* ZnCP2 [I-42d]: r2SCAN+rVV10 ΔEf 0.20 eV atom⁻¹
* Cs2Al2Sb2O7 [P-3m1]: HSE06 hybrid DFT ΔEf -2.12 eV atom⁻¹
* tetragonal CuAsS2 [I-42d, No. 122]: r2SCANh ΔEf 0.01 eV atom⁻¹
* rhombohedral Ir2CaO4 [R-3m, No. 166]: r2SCAN+rVV10 ΔEf -1.27 eV atom⁻¹